r2SCAN+rVV10 run on Zn4Al4Sb3AsTe4 in No. 6 finished: compression modulus = 56 GPa
Boltzmann equation in r2SCAN run on KBaHfNbO6 in No. 216, temperature: 300 finished: average lattice thermal conductivity at 300 K (r2SCAN) = 7.5 W/(m·K), smallest principal value of the lattice thermal conductivity tensor at 300 K from the Boltzmann transport equation with r²SCAN = 7.50 W/(m·K), lattice thermal conductivity anisotropy ratio κ_max/κ_min at 300 K (BTE, r2SCAN) = 1.00, average phonon linewidth-to-frequency ratio at 300 K from the Boltzmann transport equation with r2SCAN = 1.80 %, Wigner coherence term as a fraction of the total lattice thermal conductivity at 300 K (r2SCAN, Boltzmann transport) = 6.00 %